compound, space group, system, theory, remark, result
rhombohedral InPSi, R3m, -, MACE-MPA-0 (machine-learned potential), -, frequency of the lowest Γ-point optical mode (negative values denote imaginary frequencies) 49.12 cm-1
Cd3Zn2Se3STe, Cm, -, r2SCAN, -, theoretical band gap 0.88 eV
trigonal MoV5, P-3m1, -, r2SCAN, -, frequency of the lowest Γ-point optical mode (negative values denote imaginary frequencies) 183.7 cm-1
monoclinic BaSn2Te4Tl2, C2/m, -3% [010] uniaxial strain, r2SCAN+rVV10, -, strain energy per atom 4.431 meV atom⁻¹; uniaxial stress σ (positive in tension) -1.347 GPa
hexagonal MoPt5, P-62m, -, PBEsol, -, ρ0λ within the basal plane 8.047 10⁻¹⁶ Ω m²; Poisson's ratio (Hill) 0.381; vL (polycrystal) 4.494 km s⁻¹; isotropic aggregate VS 1.972 km s⁻¹; elastic-constant Debye temperature TD 268.7 K
Rb2PbCd2Se4, C2/m, +1% uniaxial strain along [010], PET-OMat-S+D3(BJ) (machine-learned potential), -, mean atomic volume 30.8 Å^3/atom
Cs2AgBr, R3m, on the lattice of Cs2AgCl, HSE06, -, theoretical band gap 1.82 eV
cubic Nb (niobium), Im-3m, -1% isotropic strain within the (001) plane, r2SCAN, -, ρ0λ within the basal plane 3.907 10⁻¹⁶ Ω m²; ρ × λ parallel to the c axis 3.988 10⁻¹⁶ Ω m²; strain energy per atom 3.049 meV atom⁻¹; avg. in-plane stress (+ = tension) -2.560 GPa
tetragonal AuCIrSr2, P4/mmm, -, MACE-MPA-0 (machine-learned potential), -, mean atomic volume 23.9 Å^3/atom
monoclinic Co10GeSi, C2/m, -, PBEsol, doubtful: it relaxed to a cell whose proportions differ from the given one's by over 8%, electronic DOS in a window of about ±0.4 eV centered on the Fermi energy 1.263 states/eV per atom; DOS spin polarization near EF -38.95 %; polycrystalline shear modulus in the Voigt-Reuss-Hill approximation 96.44 GPa; aggregate Young's modulus Y (VRH) 253.1 GPa; maximum zone-centre vibrational frequency of the computational cell 328.9 cm-1; maximum local spin moment 1.384 μ_B
rhombohedral CdSe3TeZn3, R3m, -, PBEsol, -, reciprocal of the direction-averaged inverse hole effective mass 0.199 m0; polycrystalline shear modulus in the Voigt-Reuss-Hill approximation 22.99 GPa; aggregate Young's modulus Y (VRH) 60.81 GPa; elastic constant C11 94.54 GPa; elastic constant C12 43.20 GPa
tetragonal CoNiSi2Zr, I-4m2, -1% [001] uniaxial strain, HSE06, without LO-TO splitting, highest Γ-point phonon frequency 499 cm-1